Formula, Symmetry, System, Method, Remark, Highest-frequency Γ mode without LO–TO splitting [cm-1]
trigonal In2Al2AsBi3, "P3m1, No. 156", using the In2Al2AsSb3 cell parameters, PBEsol, without LO-TO splitting, 354
trigonal Ga2FeS4, -, -, r²SCAN+rVV10, without LO-TO splitting, 452